DFT results

We ran PBE0@PBE on an atomically thin sheet of trigonal ordered Hf0.75Zr0.25S2 (P-3m1) (2L) and found that its E_vac − E_CBM is 4.55 eV.

When the (010) orthorhombic Pb3S2Se surface (Immm) (6.0 Å thick layer) is calculated with DFT (PBEsol), the E_vac − E_CBM is 3.05 eV.

When a neutral Ga vacancy (site 1 of 4) in Ga4Se3S (Imm2) (32-atom cell) is calculated with PBE+D3(BJ) (remark: doubtful: the moment doesn't fit the electron count, so bands are partly filled on this k-mesh), the net spin magnetisation per cell is 0.611 μ_B and the largest on-site spin moment is 0.095 μ_B.

We ran r2SCAN+D3(BJ) on Cl replacing S (site 3 of 3) in trigonal SnHf2S6 (P-3m1) (substituted fraction x = 1/24) and found that its a-axis length is 3.625 Å, its c lattice constant is 17.69 Å, its mean distance between the dopant and its 3 nearest neighbours is 2.653 Å and its change in average atomic volume is -0.345 %.